DFT results

## plutonium tribromide (PuBr3) (Cmcm)
optPBE-vdW results
remark: doubtful
electronic density of states near the Fermi level (within about 0.2 eV): 1.708 states/eV per atom
spin polarisation near the Fermi level: 100 %